First-principles data

[DFT (r2SCAN)] Al2GaSb3(0 1 0) (Imm2, No. 44), 19.6-Å-thick slab: electron affinity = 4.04 eV